First-principles data

hexagonal ScNi4Cu (space group #187)
functional: r²SCAN
total magnetic moment per atom: 0.20 μB per atom

pyrochlore-type tungsten trioxide
functional: r²SCAN
total magnetic moment per atom: 0.00 μB per atom

monoclinic Co3P4 (space group #12)
functional: r²SCAN
total magnetic moment per atom: 0.00 μB per atom

monoclinic CrVO5 (space group #5)
functional: r²SCAN+U
total magnetic moment per atom: 0.14 μB per atom

rhombohedral Na2HfBr6 (space group #148)
functional: r²SCAN+rVV10
total magnetic moment per atom: 0.00 μB per atom

cubic CaLuRh2 (space group #225)
functional: r²SCAN
total magnetic moment per atom: 0.00 μB per atom

CaLuPt (space group Cmcm)
functional: r²SCAN+rVV10
total magnetic moment per atom: 0.00 μB per atom

monoclinic CuBeGaCl6 (space group #9)
functional: r²SCAN
total magnetic moment per atom: 0.00 μB per atom

PbIF (space group P4/nmm)
functional: vdW-DF-cx
total magnetic moment per atom: 0.00 μB per atom

MgTiW3N6 (space group P1)
functional: r²SCAN
total magnetic moment per atom: 0.00 μB per atom

tetragonal TiPt2H (space group #119)
functional: r²SCAN
remark: the magnetic order is undecided
total magnetic moment per atom: 0.17 μB per atom

cubic CdSc2O4 (space group #227)
functional: r²SCAN
total magnetic moment per atom: 0.00 μB per atom

tetragonal Pd3As (space group #82)
functional: r²SCAN
total magnetic moment per atom: 0.00 μB per atom

CsCu2AuS2 (space group C2/m)
functional: r²SCAN+rVV10
total magnetic moment per atom: 0.00 μB per atom

orthorhombic SrAl2B2O7 (space group #63)
functional: r²SCAN
total magnetic moment per atom: 0.00 μB per atom

orthorhombic CsBa4Au5 (space group #63)
functional: PBE
total magnetic moment per atom: 0.00 μB per atom

tetragonal Gd2BiO4Cl (space group #99)
functional: BEEF-vdW
total magnetic moment per atom: 0.00 μB per atom

tetragonal RbBaH3 (space group #129)
functional: r²SCAN
total magnetic moment per atom: 0.00 μB per atom

tetragonal BaPt2Si2 (space group #139)
functional: r²SCAN
total magnetic moment per atom: 0.00 μB per atom

orthorhombic LiTiON (space group #59)
functional: r²SCAN+rVV10
total magnetic moment per atom: 0.00 μB per atom

Na2Hf3Pd5 (space group P4mm)
functional: r²SCAN+rVV10
total magnetic moment per atom: 0.00 μB per atom

hexagonal BaSr2Pt3 (space group #189)
functional: r²SCAN+rVV10
total magnetic moment per atom: 0.00 μB per atom

tetragonal YZrTe (space group #129)
functional: PBE
total magnetic moment per atom: 0.00 μB per atom

NaGe2N3 (space group Cmc21)
functional: r²SCAN
total magnetic moment per atom: 0.00 μB per atom